Calculated properties

1. LaYZn2In2 in P-3m1, (11-20) surface, 7.0 Å film: r2SCAN+rVV10+SOC electronic DOS in a window of about ±0.2 eV centered on the Fermi energy 0.898 states/eV per atom
2. trigonal AlCaHSi(11-20) slab in P3m1, film thickness 10.3 Å: DFT-HSE06 EA 3.56 eV
3. trigonal CoFe5(11-20) slab in P-3m1, film thickness 4.0 Å: HSE12s work function Φ 4.75 eV
4. L21 AlCo2Fe, substitutional Si on the Al site (Si_{Al}), 1-in-8 replacement: DFT-r2SCAN substitution energy E_sub -0.40 eV